Simulation summary

At the RPBE level, Ge at the (10$\bar{1}$1)[1$\bar{2}$10] symmetric tilt grain boundary of hcp Ru (one solute atom per 0.66 nm²) (remark: only its sign in r2SCAN was checked against measurements) shows a Rice-Wang ΔW$_{sep}$ per solute, most favorable free-surface site on either side of the fracture (< 0 embrittling) of -1.31 eV.